{"compound": "AgAu2Cu2Ni4", "space_group": "No. 8", "method": "HISS", "remark": "doubtful: it includes the strain energy of another functional's geometry", "energy of mixing from Ni4Au2Ag3 and Ni4Au2Cu3 in the C2/m structure [meV/atom]": 16.73}